We ran r2SCAN meta-GGA on an N vacancy with added 2 H near the interface of Al2SiO5 on GaN(0001) (1.5 Å into the GaN from interface 1, the Ga face, (0001), of GaN against Al2SiO5) (remark: one site in one model; a metastable level in HSE06; the passivant doesn't stay bonded at the defect; the defect moves or rebonds away from this site; includes a wider rearrangement of the stack; the same calculation in HSE06 missed its lab check) and found that its trap energy E_T − E_V for the +4/+3 transition, with respect to the GaN valence band is 0.54 eV.
We ran HISS on Ga on Si's site near the interface of Si3N4 on the polar faces of GaN (1.7 Å into the amorphous Si3N4 from interface 1, the Ga face, (0001), of GaN against Si3N4, at a site bonded to 4 N) (remark: one site in one model; the same calculation in HSE06 missed its lab check) and found that its trap energy E_T − E_V for the 0/-1 transition, with respect to the GaN valence band is 1.30 eV.
We ran r2SCAN meta-GGA on vacant O site near the boundary between SiO2 and GaN(1-100) (1.5 Å into the amorphous SiO2 from interface 1, at a site bonded to 2 Si) (remark: one site in one model; a metastable level in HSE06; a nearby site is lower; a lower state of another sort isn't counted; the same calculation in HSE06 missed its lab check) and found that its trap energy E_T − E_V for the +1/0 transition, with respect to the GaN valence band is 0.52 eV.
When an O vacancy with added 2 H near the interface of Al2O3 on GaN(0001) (4.8 Å into the amorphous Al2O3 from interface 1, the Ga face, (0001), of GaN against Al2O3) is calculated with HISS (remark: one site in one model; one charge is only metastable; the passivant doesn't stay bonded at the defect; the same calculation in HSE06 missed its lab check), the trap energy E_T − E_V for the +3/+2 transition, with respect to the GaN valence band is -0.55 eV.
We ran HSE06 hybrid DFT on an Al vacancy in the interfacial region of pseudomorphic Al0.5Ga0.5N on GaN(0001) (3.5 Å into the Al0.5Ga0.5N from interface 2, the N face, (000-1), of GaN against Al0.5Ga0.5N, at a site bonded to 4 N) (remark: one site in one model; a metastable level; the defect moves or rebonds away from this site; a broken-symmetry spin state; this method missed its lab check) and found that its trap energy E_T − E_V for the +2/+1 transition, with respect to the GaN valence band is 0.61 eV, its depth of the (+2/+1) level below the GaN conduction band minimum is 2.60 eV, its trap energy E_T − E_V for the +2/+1 transition, with respect to the Al0.5Ga0.5N valence band is 1.03 eV and its depth of the (+2/+1) level below the Al0.5Ga0.5N conduction band minimum is 3.12 eV.
When V_Ga near the interface of HfO2 with the (0001) face of GaN (6.1 Å into the GaN from interface 1, the Ga face, (0001), of GaN against HfO2, at a site bonded to 4 N) is calculated with r2SCAN meta-GGA (remark: one site in one model; a metastable level in HSE06; a broken-symmetry spin state; the same calculation in HSE06 missed its lab check), the trap energy E_T − E_V for the +1/0 transition, with respect to the GaN valence band is 0.10 eV.